Computed values

[r2SCAN meta-GGA] Cs4 Se2 Sn1 Te2 (No. 62): net magnetic moment = 0.00 μB/atom